compound; symmetry; case; theory; remark; result
Co2Fe4MnPd; I4/mmm, #139; -; DFT-HSE06; -; "density of states within about 0.2 eV of the Fermi level 0.369 states/eV per atom; spin polarisation near the Fermi level -21.39 %; largest spin moment on one atom 3.723 μB"
CeGa; Cmcm; +2% biaxial strain in the (001) plane; DFT-PBEsol; doubtful; density of states within about 0.2 eV of the Fermi level 4.123 states/eV per atom